Crystal & Space group & System & Functional & Result \\
\hline
ordered Mg0.0625Zn0.9375TiO3 & R3 & - & HSEsol & V/N 10 Å^3/atom \\
YGa3 & P63/mmc & - & r²SCAN+rVV10 & shear modulus 48 GPa; Young's modulus of elasticity 120 GPa \\
ZrGa2 & Cmmm & (1 0 0) face & DFT-r2SCAN & surface energy σ 1.2 J/m² \\
TaMoB2 & Amm2 & - & DFT-r2SCAN & V/N 11 Å^3/atom \\
Zr2NbGe2 & P4/mbm & - & r²SCAN+rVV10 & calculated energy band gap 0.0 eV \\
Y6BiS3 & P21/m & - & DFT-r2SCAN & E_form -1.5 eV/atom \\
Na2CdSnS4 & I-42m & - & r²SCAN+rVV10 & E_form -0.9 eV/atom \\
cryolite-type Na3CuF6 & - & (0 0 1) face & r²SCAN+U+rVV10 & surface energy σ 0.7 J/m² \\